DFT results

formula; symmetry; method; E_form [eV per atom]
cubic ZnPd2In; Fm-3m; GGA-PBEsol; -0.52
C6H9AlF3NO; P21/c; rVV10; -0.87